Task: estimate the r²SCAN+rVV10 result for a lone Ru ad-atom on Mg(0001) (remark: this method missed its lab check on metal adatoms; functionals disagree on its spin; one such structure, met by chance).
Answer: adsorption energy from the free atom, once it has entered or rearranged the surface -4.474 eV